{"compound": "polar orthorhombic (Pca21) Hf0.5Zr0.5O2 with Mg on 9.38% of the cation sites and compensating vacancies on 4.69% of the O sites", "system": "stress-free, one quasi-random Zr15Hf14Mg3O61 cell", "method": "DFT-LDA", "remark": "the cell is held, and may deform if free", "mean static permittivity (at fixed strain)": 36.7, "static permittivity along the long axis a (at fixed strain)": 22.8, "static permittivity along b (at fixed strain)": 27.2, "static permittivity along the polar axis c (at fixed strain)": 60.0}
{"compound": "In-Ga-Zn oxide (amorphous, 2:2:1 metal atomic ratio)", "system": "O atom (bonded to 1 In, 2 Ga and 1 Zn at 1.82 to 2.31 Å), pristine, quenched model 6", "method": "r2SCAN meta-GGA", "remark": "such values missed their lab check; a learned potential made the glass; the sign means little, as η is near 1", "quadrupole coupling C_Q of ¹⁷O [MHz]": 2.42, "field-gradient asymmetry η": 0.97}
{"compound": "aqueous cleavage of the Si-O bond of SiF3-OB(OH)3⁻ (a cluster model of borosilicate glass) by water (helped by H3PO4)", "system": "with 3 extra explicit water molecules and 1 M etchant, via an associative route", "method": "PBE0-D3(BJ)/SMD//B3LYP-D4", "remark": "this method missed its lab check", "Gibbs energy barrier at 25 °C (largest rise from the reactants or any minimum reached first) [kJ/mol]": 31.4, "log10 of the Eyring rate per bond in s⁻¹ (25 °C, 1 mol/L of etchant)": 7.3}
{"compound": "an N dangling bond (backed by three Ga) with added H near the interface of Si3N4 on the polar faces of Al0.25Ga0.75N", "system": "1.0 Å into the Al0.25Ga0.75N from interface 2, the N face, (000-1), of Al0.25Ga0.75N against Si3N4", "method": "HSE06 hybrid DFT", "remark": "one site in one model", "net spin moment (charge state 0) [μB]": 0.00}
{"compound": "bixbyite In2O3", "system": "N at the O position paired with Al at the In position, q = +1, 6-fold coordinated In site, host In–O bond lengths 2.13–2.23 Å", "method": "r2SCAN meta-GGA", "Bader charge of O (one atom 1.5 Å from the defect's centre) [e]": -1.00, "Bader charge of O (one atom 2.2 Å from the defect's centre) [e]": -1.38, "Bader charge of O (mean over 2 atoms 2.4 Å from the defect's centre) [e]": -1.38, "Bader charge of O (one atom 2.8 Å from the defect's centre) [e]": -1.38, "Bader charge of In (mean over 3 atoms 3.0 Å from the defect's centre) [e]": 1.88, "Bader charge of O (one atom 3.6 Å from the defect's centre) [e]": -1.27}
{"compound": "Cl-for-Si substitution at the (111) twin boundary of MnP-structure NiSi", "system": "solute coverage 2.63 atoms/nm²", "method": "LAK + Landauer transport", "remark": "the same calculation in r2SCAN missed its lab check on pure metals' clean boundaries; may not be converged", "specific resistance added to the clean boundary's [fΩ m²]": 0.66, "specific resistance [fΩ m²]": 2.29, "mean electron reflection probability [%]": 58.2, "Landauer conductance per area [×10¹⁵ S/m²]": 0.2540}
{"compound": "bare (111)-oriented copper surface", "system": "ordered monolayer of the thiol C8H18S (R-SH → RS* + ½ H2, R = octyl), coverage 4.55 molecules nm⁻², 1 per surface cell", "method": "BEEF-vdW on rev-vdW-DF2 geometries", "remark": "not checked against measurements; without the metal adatoms that real thiolates bind", "reaction energy per molecule (from the uncoated surface and the gas, negative if favourable) [eV]": -1.22}
{"compound": "fcc aluminum (111) surface with one adsorbed chlorine atom per cell", "system": "simulation cell covering 111 Å² of surface", "method": "r2SCAN meta-GGA", "remark": "not checked against measurements", "fraction of reflected electrons that keep their in-plane wavevector": 0.93, "fraction of electrons reflected into another band": 0.04}
{"compound": "1.56 at.% N-substituted Si (Fd-3m, impurity density 7.7×10²⁰ cm⁻³)", "system": "neutral impurities periodically arranged on sites of 3m symmetry, undoped crystal's r2SCAN cell dimensions, no spin-orbit interaction", "method": "r2SCAN meta-GGA", "remark": "not checked against measurements; another form is close in energy, and other methods may prefer it", "magnetic moment per dopant [μB]": 1, "magnetic moment on N [μB]": 0.06, "magnetic moment on N's neighbors [μB]": 0.23}
{"compound": "amorphous carbon hydrogenated to 36 at.% H (model composition C96H54)", "system": "one He atom, at the limiting aperture of a single model cell, centered 1.75 Å from the closest atom of the undeformed glass, with a nearest contact of 1.84 Å from diffusant He to network H", "method": "r2SCAN+rVV10", "remark": "the glass is a bond-switching model", "length of the hop over the barrier [Å]": 2.3, "largest net move of an atom of the glass in the hop over the barrier [Å]": 0.2, "barrier of that single hop from its shallower side (at coarser settings) [eV]": 0.02, "barrier of that single hop from its deeper side (at coarser settings) [eV]": 0.17}
{"compound": "ZrF4(100) in the β phase", "system": "ligand transfer F* + Si(CH3)4 → CH3* + SiF(CH3)3, which hands CH3 to a top Zr atom (originally bonded to 6 F), surface area of 1.54 nm² per cell", "method": "r2SCAN+rVV10", "remark": "this method missed its lab check on barriers; a lower path may exist", "activation barrier (from the adsorbed state) [eV]": 1.51, "transition-state energy (relative to the separated reactants) [eV]": 0.97, "reverse barrier (from the adsorbed products) [eV]": 1.25, "overall barrier (largest rise from any state to a later one, desorption included) [eV]": 1.51}
{"compound": "Bi3Rh", "space_group": "Pnma, no. 62", "system": "r2SCAN-optimized geometry with lattice parameters b < a < c", "method": "r2SCAN with spin–orbit coupling", "remark": "without dispersion, so weakly bound layers or chains may lie too far apart", "ballistic conductance per area (across the (111) plane) [×10¹⁵ S/m²]": 0.362}